{"compound": "rhombohedral Cu3Ga4PS6", "space_group": "#146", "method": "DFT-HSE06", "calculated band-gap energy [eV]": 2.27}
{"compound": "rhombohedral Sn3Te4", "space_group": "#166", "method": "r2SCAN+rVV10", "calculated band-gap energy [eV]": 0.00}
{"compound": "rhombohedral K12Hg2AsTe5", "space_group": "#166", "method": "DFT-HSE06", "calculated band-gap energy [eV]": 1.77}
{"compound": "monoclinic MgSc8(SH)6Se2S8", "space_group": "#5", "method": "DD-r2SCANH with spin-orbit coupling", "calculated band-gap energy [eV]": 3.28}
{"compound": "monoclinic P2O3", "space_group": "#4", "method": "DD-RSH-CAM", "calculated band-gap energy [eV]": 2.68}
{"compound": "monoclinic Sr2Bi2O5", "space_group": "#11", "method": "DFT-HSE06", "calculated band-gap energy [eV]": 3.27}
{"compound": "monoclinic Ta", "space_group": "#10", "method": "DFT-r2SCAN", "calculated band-gap energy [eV]": 0.00, "observed": "Ta (phase not stated): band gap 0 eV (a metal, no gap)"}
{"compound": "triclinic Na3LiCd4Al4P8", "space_group": "#1", "method": "DFT-HSE06", "calculated band-gap energy [eV]": 2.24}